Simulation summary

According to BLYP, Fe2S3 [C2/m] (remark: doubtful: the result may owe much to the strain of another method's geometry) has a largest spin moment on one atom of 2.697 μB. According to DD-r2SCANH, α-O [No. 12] (initial space group C2/m) has a largest spin moment on one atom of 0.869 μB. At the TASK level, cubic Mn3B7O13Br boracite (up-up-down magnetic order) shows a largest spin moment on one atom of 4.645 μB. At the PBEsol+U level, CaMnO3 [No. 63] shows a largest spin moment on one atom of 2.746 μB. Experimentally, CaMnO3 (perovskite, Pnma) has an ordered moment of 2.6 μB (for Mn, neutron diffraction).